Calculated properties

HSE run on wurtzite aluminium nitride, Ti–S complex (Ti(Al)–S(N)), charge 0, spin 1, about C3v symmetry, nucleus: N with 4 Al at 1.93 to 1.94 Å and 1 Ti at 2.42 Å, 2.42 Å from the atom with the most spin finished: isotropic hyperfine parameter A_iso of ¹⁴N = -1.07 MHz, nitrogen-14 anisotropic hyperfine parameter (A∥ − a)/2 = -0.38 MHz, ¹⁴N nuclear quadrupole coupling constant = 0.53 MHz, electric field gradient asymmetry parameter = 0.00, spin-up minus spin-down electron count in the atom's Voronoi cell = 0.040 electrons, site-projected net spin of s character (PAW sphere) = -0.001 electrons